Calculated properties

Q: What does a mean-field microkinetic model on rev-vdW-DF2 (worse than guessing on published processes) give for thermal ALD of Mo on Mo(321) using Mo(C6H6)2 and H2O (doses: 10 Pa for 2 s then 100 Pa for 10 s, with 5 s purges) (remark: this model missed its lab check; every site acts as a step edge in the model; the precursor already loosens a ligand as it lands; the model has no sink for the precursor's carbon, so any that stays limits growth; saturation is unsure, as dense layers rebuild the surface; no growth of Mo, with solid MoO2 favoured; that may be false, as this functional puts deposition too far uphill)?
A: The net Mo growth per cycle (200 °C) is 0.086 atoms/nm².

Q: What does LAK on r2SCAN geometries give for an O atom (bonded to 3 In and 1 Ga; 2.79 Å from the defect) at an O vacancy holding one H (charge -1; as H on metal; the missing O was bonded to 1 In and 2 Ga; nearest metals Ga at 1.6 Å, In at 1.7 Å, Ga at 2.1 Å, In at 3.5 Å and In at 3.6 Å) in amorphous In-Ga-Zn oxide (In:Ga:Zn = 4:1:1) (remark: such values missed their lab check; a learned potential made the glass; it may ionize in a larger cell; metals trap two of the electrons, and in HSE06 such forms are almost never as stable as charge +1)?
A: The quadrupole coupling C_Q of ¹⁷O is -1.20 MHz.

Q: What does r²SCAN give for Mn substituting for Al at the Σ7 (321)[-111] symmetric tilt grain boundary in CsCl-type RuAl (substituting for Al 1.3 Å from the boundary plane, one solute atom per 1.00 nm²) (remark: not checked against measurements)?
A: The segregation energy from a substitutional site in bulk RuAl (negative if bound) is 0.06 eV.

Q: What does PBE0-D3(BJ)/SMD//B3LYP-D4 give for the aqueous Si(SiH3)3–Cl + H3O⁺ acid hydrolysis reaction (Si–Cl cleavage, cluster model of Si following a halogen etch) (6 extra explicit H2O, [etchant] = 1 M, direct route, no adduct) (remark: this method missed its lab check; probably too high, as the hydronium must stay beside the bond)?
A: The Gibbs energy of the reactant complex relative to the separated reactants (25 °C) is 34.2 kJ/mol, the Gibbs energy of the transition state relative to the separated reactants (Si-O forms, Si-Cl breaks and H transfer, 25 °C) is 49.5 kJ/mol and the Gibbs energy of the product complex relative to the separated reactants (25 °C) is 23.0 kJ/mol.

Task: estimate the r2SCAN with semicore states result for an O atom (bonded to 3 In at 2.07 to 2.21 Å) in amorphous indium-zinc oxide (2:1 In:Zn) (sample 6, generated by quenching, no defect introduced) (remark: such values missed their lab check; a learned potential made the glass).
Answer: quadrupole coupling C_Q of ¹⁷O 5.05 MHz

Task: estimate the transition-state theory on rev-vdW-DF2//r2SCAN+rVV10 result for the etch step *WCl2 + *Cl → WCl3(g) (the W is an adatom, and takes Cl from the terrace) on W(110) with a terrace Cl coverage of 0.9 nm⁻² (surface area of 1.13 nm² per cell) (remark: not checked against measurements; a higher saddle may lie on the way; the products lie above the transition state).
Answer: log10 of the rate constant of crossing the barrier in s⁻¹ (25 °C) -9.2, log10 of the rate constant of crossing the barrier in s⁻¹ (250 °C) 0.4 and log10 of the rate constant of crossing the barrier in s⁻¹ (600 °C) 5.5

Task: estimate the r2SCAN-D4/SMD//B3LYP-D4 result for the aqueous cleavage of the Si-O bond of SiH2(GeH3)-OH (a cluster model of SiGe) by HF (3 further explicit waters, etchant at 1 mol/L, associative path) (remark: this method missed its lab check; no saddle was found, so a constrained structure stands in for it).
Answer: Gibbs energy of the third transition state relative to the separated reactants (Si-O breaks, 25 °C) 22.0 kJ/mol

Task: estimate the HSE result for the B_Si–B_Si complex in zinc-blende silicon carbide (3C polytype, charge -1, spin 1/2, about Cs symmetry, nucleus: Si with 4 C at 1.87 to 1.90 Å, 1.87 Å from the atom with the most spin, mean of 2 alike) (remark: the isotropic part lacks core polarization).
Answer: isotropic ²⁹Si hyperfine coupling a 28.1 MHz and axial ²⁹Si hyperfine coupling b (A∥ = a + 2b) 0.99 MHz

Q: What does HISS give for a Ta_Ga center in cubic gallium phosphide (total magnetic moment 2 μB for q = 0 and 1 μB for q = -1) (remark: the spin is unsure; one charge would lose its carrier to a band)?
A: The mass-weighted displacement ΔQ between the charge states (0/-1) is 0.94 amu^½ Å and the largest displacement of an atom between the charge states (0/-1) is 0.04 Å.

Task: estimate the PBE0-D3(BJ)/SMD//B3LYP-D4 with 12 explicit outer waters result for the conversion of [Mo(OH)4(H2O)2] to [MoO(HPO4)(H2O)4] in water with uptake of H3PO4 and release of H2O (ligand, in any protonation state: phosphate) (remark: not checked against measurements, and ωB97M-V/SMD's mean absolute error on binding constants is 2.5 log units).
Answer: log10 of the equilibrium constant at 25 °C 0.3

Task: estimate the HSE06 on r2SCAN geometries result for a Ga atom (bonded to 5 O; 3.61 Å from the defect) at interstitial H (charge -1; as a hydroxyl; nearest metals Ga at 2.5 Å, Zn at 2.5 Å, Ga at 2.6 Å, Ga at 2.7 Å and Ga at 2.9 Å) in amorphous gallium-zinc oxide (5:1 Ga:Zn) (remark: such values missed their lab check; a learned potential made the glass; metals trap two of the electrons).
Answer: quadrupole coupling C_Q of ⁷¹Ga 18.2 MHz

Task: estimate the optB88-vdW//rev-vdW-DF2 result for the reaction cyclo[CH(Si)CHCHCHCH]* → (Cp)* + Si* on Co/Si-terminated CoSi2(110) (remark: not checked against measurements).
Answer: reaction energy (each species adsorbed separately) -0.14 eV

Q: What does r2SCAN molecular dynamics give for the aluminum recoil atom in aluminium fluoride (176-atom α-AlF3 supercell at 0 K, 6-fold F-coordinated recoil atom, direction ≈ [11-20] + 3°, 38° to the nearest bond, b = 0.2 Å for the Al atom 4.8 Å ahead, one trajectory, T_recoil = 61.6 eV)?
A: The distance of the struck atom from its site (at 406.91 fs) is 2.67 Å and the distance of the struck atom from its site (at 607.14 fs) is 2.78 Å.

Task: estimate the HSE06 ΔSCF on r2SCAN+rVV10 geometries result for an O atom (in C5O5W; bonded to C, and to Hf of the surface; one of 2 alike) of the adsorbed product of the step W(CO)6 → W(CO)5* + CO on surface-hydroxylated m-HfO2(-111) (2.3 OH_t and 2.3 OH_br per nm²) (surface coverage 0.76 nm⁻²) (remark: its lab check passed, but had no case like this; the product may have lower forms).
Answer: core-level O 1s binding energy (from the vacuum level of the adsorbate-free surface, calibrated to one measured line) 538.29 eV and core-level O 1s binding-energy shift (relative to the substrate's own line) 3.09 eV

Task: estimate the r²SCAN result for cubic niobium monocarbide (space group Fm-3m) (pure shear stress on the (110) plane in the [1-10] direction).
Answer: true shear stress (at 1.4% shear strain) 3.83 GPa, true shear stress (at 3.5% shear strain) 9.42 GPa and true shear stress (at 7% shear strain) 18.0 GPa

Task: estimate the transition-state theory on r2SCAN+rVV10 result for the reaction Si-N + HCl → Si-Cl + H-N of one molecule with one Si-N bond in hydrogenated amorphous silicon carbon nitride (SiCN:H) with 21 at.% H (model composition Si46N32C26H28) (one site picked for a low product, d(Si–N) = 1.79 Å, CN(attacked Si) = 1 H + 3 N, CN(leaving N) = 3 Si, ∠Si–N–Si = 89° and 120° to this bond) (remark: not checked against measurements; the glass is a bond-switching model; this glass's gap and easiest reactions may be those of defects; may be several orders of magnitude too high; the highest of 2 saddles; no tunnelling or back reaction).
Answer: log10 of the rate constant in s⁻¹ (once the molecule is beside the bond, 25 °C) -8.3 and log10 of the rate per bond in s⁻¹ (in equilibrium with the gas at 1 bar, 25 °C) -8.3

Q: What does PBEsol ΔSCF on HSE06 geometries give for an O atom (bonded to 2 Si at 1.60 to 1.64 Å with an angle of 123°; 2.7 Å from the defect's centre; 2.3 Å into the amorphous SiO2 from the interface) at interstitial H (charge -1; 4.5 Å into the amorphous SiO2 from the interface) in a stack of amorphous Al2O3 on amorphous SiO2 (remark: atoms' shifts narrowly missed their lab check; one small model of the interface)?
A: The core-level O 1s binding-energy shift (relative to the same atom without the defect) is -0.86 eV, the initial-state part of the O 1s shift (relative to the same atom without the defect) is -0.79 eV and the final-state (screening) part of the O 1s shift (relative to the same atom without the defect) is -0.07 eV.

Q: What does finite-field PBEsol give for those unreacted N-H bonds that were held in place (22 per cell) around the step N-H* + SiH3(NiPr2) → N-SiH3* + HNiPr2 on β-Si3N4(0001) with surface densities of 6.0 nm⁻² for NH2 and 6.0 nm⁻² for NH (in-plane cell area of 1.5 nm²) (remark: not checked against measurements; each bond is taken as a local mode)?
A: The summed infrared intensity of their stretches (before the step, field normal to the surface) is 222 km/mol.

Task: estimate the r2SCAN+rVV10 result for the etch step Cl(g) → Cl (on its neighbour Si), with none of the surface's bonds parted (the first reaction of Cl• near the Si-Si back bond of (*Ge)(*GeCl)(*Si)SiCl) on Si0.5Ge0.5(100)-(2×1) surface, each dimer atom capped by one Cl (surface area of 1.22 nm² per cell) (remark: its electronic state is in doubt; one random arrangement of the alloy; the etchant has already bound at the start; the saddle may be that of another motion).
Answer: zero-point correction to the activation barrier (from the start of the path) -0.02 eV

Task: estimate the HSE06 ΔSCF on r2SCAN geometries result for an O atom (neighbours Zn at 1.96 Å (which has 4 O), In at 2.11 Å (5 O), In at 2.19 Å (6 O), In at 2.22 Å (6 O)) in amorphous In-Zn oxide (In:Zn = 5:1) (defect-free, quenched sample 3) (remark: not checked against measurements; a learned potential made the glass).
Answer: core-level O 1s binding-energy shift (relative to its element's mean in the defect-free film) 0.07 eV

Q: What does harmonic transition-state theory on optB88-vdW//rev-vdW-DF2 give for the dissociation of adsorbed CH3CH(CH3)OH to adsorbed CH3CH(CH3)O and H on Ru(0001) with 2.5 preadsorbed acetylacetonate ligands per nm² (1.59 nm² cell, acac: acetylacetonate) (remark: the same calculation in rev-vdW-DF2 missed its lab check on clean surfaces' barriers; the barrier may be too high, as the path starts above the reactants' lowest state; may be too fast, as any rise to the separated fragments isn't counted)?
A: The log10 of the forward rate constant in s⁻¹ (200 °C) is 5.9, the log10 of the forward rate constant in s⁻¹ (300 °C) is 7.2 and the log10 of the forward rate constant in s⁻¹ (400 °C) is 8.2.

Task: estimate the transition-state theory with Eckart tunneling on PW6B95-D3(BJ)//ωB97X-D3(BJ) result for the gas-phase ligand exchange SiH3N(CH3)2 + Ga(CH3)3 → SiH2(CH3)(N(CH3)2) + GaH(CH3)2 (remark: not checked against measurements).
Answer: log10 of the rate constant in cm³ molecule⁻¹ s⁻¹ (100 °C, high-pressure limit) -26.3, log10 of the rate constant in cm³ molecule⁻¹ s⁻¹ (200 °C, high-pressure limit) -24.1, log10 of the rate constant in cm³ molecule⁻¹ s⁻¹ (300 °C, high-pressure limit) -22.7 and log10 of the rate constant in cm³ molecule⁻¹ s⁻¹ (400 °C, high-pressure limit) -21.6

Task: estimate the HSE06 on r2SCAN geometries result for an O atom (bonded to 2 Ga and 1 Zn; 3.47 Å from the defect) at interstitial H (charge -1; as H on metal; nearest metals Zn at 1.6 Å, Ga at 1.8 Å, Zn at 2.4 Å, Ga at 3.0 Å and Zn at 3.1 Å) in amorphous gallium-zinc oxide (1:1 Ga:Zn) (remark: such values missed their lab check; a learned potential made the glass; usually not the lowest form at this charge).
Answer: quadrupole coupling C_Q of ¹⁷O 5.53 MHz

Q: What does CCSD(T)//ωB97X-D3(BJ) give for the gas-phase dissociative electron attachment e⁻ + SeH(NEt2) → Se(NEt2)⁻ + H (remark: not checked against measurements)?
A: The thermochemical threshold energy at 0 K is 1.17 eV.

Task: estimate the TASK result for P on Si's site near the interface of HfO2/SiO2 on Si(001) (7.2 Å into the Si from interface 1, the upper (001) face of Si against SiO2) (remark: one site in one model; shallow levels aren't counted).
Answer: stable charge across the gap of Si 1 e

Task: estimate the LAK on r2SCAN geometries result for an H atom (neighbours Zn at 1.68 Å (which has 3 O), In at 2.04 Å (5 O); nearest O at 2.72 and 2.87 Å) at an O vacancy holding one H (charge 0; as H on metal; the missing O was bonded to 2 In and 1 Zn; nearest metals Zn at 1.9 Å, In at 2.1 Å, In at 2.9 Å, In at 3.2 Å and In at 3.4 Å) in amorphous indium-zinc oxide (1:1 In:Zn) (remark: a learned potential made the glass; it may ionize in a larger cell; this form is never the stable one in HSE06).
Answer: net s spin on the atom (in its PAW sphere) 0.013 electrons

Q: What does PBE0-D3(BJ)/SMD//B3LYP-D4 give for the aqueous cleavage of the Si-H bond of SiH(CH3)2-H (a cluster model of hydrogen-rich SiC or SiCO) by water (3 further explicit waters, in pure water, direct path with no adduct) (remark: this method missed its lab check; the change with temperature is unreliable)?
A: The log10 of the Eyring rate per bond in s⁻¹ (80 °C, in pure water) is -9.1 and the log10 of the Eyring rate per bond in s⁻¹ (160 °C, in pure water) is -6.6.

Q: What does TASK give for O_i near the a-HfO2/a-SiO2 interface (depth of 5.3 Å in amorphous HfO2 from interface 1, 2 O neighbor(s) in charge state +2, 3 Hf neighbor(s) in charge state -2) (remark: one site in one model; a metastable level in HSE06; the glass itself may hold the carrier; the defect moves or rebonds away from this site; not converged with the cell's size; the same calculation in HSE06 missed its lab check)?
A: The transition level above valence band of amorphous HfO2 (+1/0) is 0.34 eV.

Task: estimate the optB88-vdW//rev-vdW-DF2 result for Al(CH3)* → Al* + CH3* on Pt(111) (remark: this method puts whole depositions too far uphill).
Answer: reaction energy (each species adsorbed separately) 0.58 eV

Q: What does RPBE//r2SCAN+rVV10 give for the etch step *GeCl2 + HCl(g) → *GeCl2-Cl + H (on 1 O) (HCl splitting its H-Cl bond; once the site has reacted with 2 HCl) on bare rutile GeO2(110) slab (simulation cell of 1.07 nm²) (remark: not checked against measurements; other bonds change too; sensitive to the slab's thickness)?
A: The reaction energy (from the separated reactants to the product) is -0.44 eV.

Q: What does RPBE on rescaled rev-vdW-DF2 geometries give for one Pd atom filling a single Co vacancy 3.0 Å beneath the Co/Si-terminated (100) facet of CoSi (remark: the same calculation in rev-vdW-DF2 missed its lab check on pure metals)?
A: The segregation energy (from the like site 4.3 Å deep, negative if this site is favored) is -0.12 eV.

Task: estimate the r2SCAN on HSE06 geometries result for the Zn_Al–Ga_Al complex in wurtzite aluminum nitride (charge +1, spin 1, about Cs symmetry, nucleus: Zn with 4 N at 1.92 to 2.15 Å, part of the defect, 2.15 Å from the atom with the most spin).
Answer: quadrupole coupling eQVzz/h of ⁶⁷Zn -38.4 MHz and net spin on the atom (in its Voronoi cell) 0.111 electrons